Simulation summary

1. tetragonal Zr3Te2 (space group I4/mmm): r²SCAN+D4 cell volume per atom 26.0 A^3/atom
2. TlPb6S7 (space group R-3): DFT (PBEsol) cell volume per atom 25.4 A^3/atom
3. tetragonal La4GeC4 (space group I-42d): r2SCAN meta-GGA E_f -0.44 eV per atom
4. Zr3TiSb2 (space group P-4m2): r2SCAN meta-GGA cell volume per atom 21.7 A^3/atom
5. monoclinic potassium iodate (space group Cm): DD-r²SCANH with spin-orbit coupling lowest direct band-to-band transition energy minus band gap in DD-r2SCANH 0.00 eV
6. orthorhombic mercuric chloride (space group Pnma): r2SCAN meta-GGA computed band gap 3.26 eV [experimental value: band gap 4.4 eV]
7. Na5AgGe2S7 (space group C2/c): r2SCAN meta-GGA net spin moment 0.00 μB per atom
8. monoclinic ordered Cs0.5Rb0.5PdTe2 (space group P2/c): r²SCAN+rVV10 cell volume per atom 35.1 A^3/atom